Computed values

Calculations on Ta4W5 [P-3m1] with DFT-r2SCAN yield a volume of 16.7 Å³/atom.